Simulation summary

the gas-phase reaction BCpCl2 → BCl2 + Cp was studied in ωB97M(2)//PBE0-D3(BJ) (remark: not checked against measurements), where its bond dissociation enthalpy at 298 K equals 366.4 kJ/mol.

Within r2SCAN-D4//PBE0-D3(BJ), the gas-phase reaction Ni(CO)3(PH3) → Ni(CO)2(PH3) + CO (remark: this method missed its lab check) is found to have a bond dissociation enthalpy at 298 K of 148.2 kJ/mol.

Within CCSD(T)//PBE0-D3(BJ), the gas-phase reaction TaFCl4 → TaCl4 + F is found to have a bond dissociation enthalpy at 298 K of 518.7 kJ/mol.

Within CCSD(T)//PBE0-D3(BJ), the gas-phase reaction WOF4(NH3) → WOF4 + NH3 is found to have a bond dissociation enthalpy at 298 K of 107.5 kJ/mol.

Within ωB97M(2)//PBE0-D3(BJ), the gas-phase reaction CrO2Et2 → CrO2Et + Et is found to have a bond dissociation enthalpy at 298 K of 226.1 kJ/mol.

Within ωB97M-V//PBE0-D3(BJ), the gas-phase reaction WEtF5 → WF5 + Et is found to have a bond dissociation enthalpy at 298 K of 183.2 kJ/mol, a Gibbs energy of reaction at 298 K and 1 bar of 123 kJ/mol, a Gibbs energy of reaction at 500 K and 1 bar of 81 kJ/mol and a Gibbs energy of reaction at 700 K and 1 bar of 41 kJ/mol.

Within ωB97M-V//PBE0-D3(BJ), the gas-phase reaction GeCl2(NMe2)2 → GeCl2(NMe2) + NMe2 (remark: not checked against measurements) is found to have a bond dissociation enthalpy at 298 K of 293.4 kJ/mol, a Gibbs energy of reaction at 298 K and 1 bar of 233 kJ/mol, a Gibbs energy of reaction at 500 K and 1 bar of 191 kJ/mol and a Gibbs energy of reaction at 700 K and 1 bar of 149 kJ/mol.

the gas-phase reaction Mo(NtBu)2(Me-amd)2 → Mo(NtBu)2(Me-amd) + Me-amd (Me-amd: N,N'-dimethylacetamidinato) was studied in ωB97M(2)//PBE0-D3(BJ) (remark: not checked against measurements), where its bond dissociation enthalpy at 298 K equals 306.8 kJ/mol.

Within ωB97M-V//PBE0-D3(BJ) in PySCF, the gas-phase reaction TeMeEt → TeMe + Et (remark: spin-orbit coupling is treated only roughly) is found to have a bond dissociation enthalpy at 298 K of 206.2 kJ/mol.

the gas-phase reaction ZnH2 → ZnH + H was studied in PBE0-D3(BJ), where its bond dissociation enthalpy at 298 K equals 315.1 kJ/mol and its reaction entropy at 298 K and 1 bar equals 118 J/(mol K).

the gas-phase reaction Pt(CO)3(PEt3) → Pt(CO)3 + PEt3 was studied in CCSD(T)//PBE0-D3(BJ) (remark: not checked against measurements), where its bond dissociation enthalpy at 298 K equals 120.3 kJ/mol.

the gas-phase reaction PtMe2(PMe3)2 → PtMe2(PMe3) + PMe3 was studied in CCSD(T)//PBE0-D3(BJ) (remark: not checked against measurements), where its bond dissociation enthalpy at 298 K equals 187.6 kJ/mol.